iridium nickel germanide IrNiGe₂ (Pmc2₁), (110) face, 9.1 Å thick film | optB86b-vdW (remark: doubtful: it includes the strain energy of another functional's geometry) | surface energy σ 1.65 J/m^2
In₂Al₃As₄Sb (I-4m2), Liᵢ[0], 30-atom cell, chemical potentials of the pure elements | PBEsol | defect formation energy 0.13 eV
calcium iridium oxide Ca₅Ir₃O₁₂ (P-62m), Sr_{Ca} (6-fold site), 1/10 substitution | mBEEF (remark: doubtful: it includes the strain energy of another functional's geometry) | substitution energy E_sub 0.31 eV
manganese gallium boride MnGaB (Cmmm), (110) face, 8.3 Å thick film | PBEsol+DMFT | maximum dynamically screened moment of a d shell in the paramagnetic state 2.466 μ_B | maximum instantaneous local moment of a d shell 2.905 μ_B
cobalt gallium germanide Co₅Ga₄Ge (P4/mmm), (101) face, 11.1 Å thick film | PBEsol | surface energy σ 2.28 J/m^2
Hf2Zr2NbN5 (Imm2), (010) surface, 9.0 Å film | r²SCAN | vacuum work function 2.23 eV
U-Ni-In compound UNi₄In (F-43m), Cd_{In}, 1/4 substitution | LDA+SOC | largest atomic spin magnetic moment 0.031 μ_B
Hf-Zr-Bi compound HfZrBi (Pnma) | HSE06 | calculated band gap 0.00 eV
Ca2MnI6, Br substituting for I in a sheet, 1 in 24 | HSEsol | valence band maximum below the vacuum level 7.11 eV
LuB₂C(010) surface (Pbam), 13.5 Å thick film | HSE06 | calculated band gap 0.00 eV
La-Ni-Al compound LaNi₂Al₃ (P6/mmm), Va_{Al}[0], 36-atom cell, chemical potentials of the pure elements | HSE06 (remark: doubtful: it includes the strain energy of another functional's geometry) | defect formation energy 2.37 eV
full-Heusler MnCu₂In, Ti_{Mn}, 1/8 substitution | PBEsol | density of states within about 0.4 eV of the Fermi energy 0.439 states/eV per atom | DOS spin polarization near E_F 1.55 % | largest atomic spin magnetic moment 3.636 μ_B
YNbAsO(100) surface (P4/nmm), 9.8 Å thick film | r²SCAN | surface energy σ 1.62 J/m^2
lanthanum iron zinc carbide La₂FeZnC (P4/mmm), Ga_{Zn}, 16.7% Ga-doped | r²SCAN (remark: doubtful: the cells may be in different spin or electronic states, so their differences needn't come from the stated change) | ⟨d⟩ from the doped site to its 8 NNs 3.249 Å
V2Al3, (100) film, about 9 Å thick ({310} on the underlying cubic axes), with Ga for the outermost Al | PBEsol | density of states within about 0.2 eV of the Fermi energy 0.771 states/eV per atom
lithium magnesium titanium oxide Li₂MgTiO₄ (I-4m2), Va_{O}[0] (6-fold site), 40 atoms/cell | HSE06 | calculated max. energy gap near E_F 2.543 eV | calculated occupied-unoccupied gap 0.000 eV | net magnetic moment of the simulation cell (spin only) 2 μ_B | largest atomic spin magnetic moment 0.268 μ_B